[optB88-vdW//rev-vdW-DF2] CHCNH₂ on θ-CuAl₂(101), Al/Cu termination (remark: the same calculation in rev-vdW-DF2 missed its lab check on binding energies): Gibbs free energy change on adsorption (harmonic) at 200 °C and 10 Pa = -1.15 eV, Gibbs free energy change on adsorption (harmonic) at 300 °C and 10 Pa = -0.87 eV, Gibbs free energy change on adsorption (harmonic) at 400 °C and 10 Pa = -0.60 eV
[DFT-HSE06] w-AlN, (Va_{Al} + Ge_{Al}) complex, charge +1, spin 3/2, about Cs symmetry, nucleus: Ge with 4 N at 1.81 to 1.89 Å, part of the defect, 3.75 Å from the atom with the most spin: germanium-73 quadrupole coupling constant (QCC) = 26.3 MHz, EFG asymmetry parameter η = 0.10, net spin within the atom's Voronoi cell = -0.001 electrons, integrated s spin density inside the atomic PAW sphere = -0.001 electrons, integrated p spin density inside the atomic PAW sphere = -0.002 electrons, d contribution to the site's PAW-sphere spin magnetisation = 0.002 electrons
[DFT-HSE06] α-quartz GeO2 (P3121), F on O's site next to F on O's site, charge -1, spin 1/2, about C1 symmetry, nucleus: O with 2 Ge at 1.72 to 1.82 Å, 1.82 Å from the atom with the most spin, the higher in isotropic coupling's size of 2 such (remark: this charge is never the stable one): ¹⁷O principal hyperfine coupling constant (smallest in magnitude) = -104 MHz, intermediate-magnitude principal value of the ¹⁷O hyperfine tensor = -104 MHz, largest-magnitude principal value of the ¹⁷O hyperfine tensor = -125 MHz, core-polarisation term of the isotropic ¹⁷O HFCC = 3.38 MHz
[ωB97M-V/SMD//B3LYP-D4] the aqueous cleavage of the Mo-O bond of MoO2(OH)-OMoO2OH (a cluster model of MoO3) by OH⁻, 1 further explicit water, etchant at 1 mol/L, hydrolysis (remark: this method missed its lab check; includes the metal's uptake of water; the metal may hold too few waters; with so few waters the separated reactants lie too high, so the etchant seems too reactive; forms with a further bridge, which can be much lower, were left out): relative Gibbs energy of the pre-reactive complex (25 °C, separated reactants as zero) = -103.7 kJ mol⁻¹, free energy barrier to Mo–O bond breaking measured from the isolated reactants at 25 °C = -92.2 kJ mol⁻¹, ΔGPC relative to isolated reactants (T = 25 °C) = -99.8 kJ mol⁻¹